Crystal, Space group, Theory, Remark, Enthalpy of mixing ΔH_mix with respect to pure Cmce phosphorus and Cmce arsenic [meV per atom]
As₃P, "P1̄, #2", HSE06+D3(BJ), doubtful: it includes the strain energy of another functional's geometry, 26.60
AsP₇, "P1, #1", vdW-DF2, -, 14.86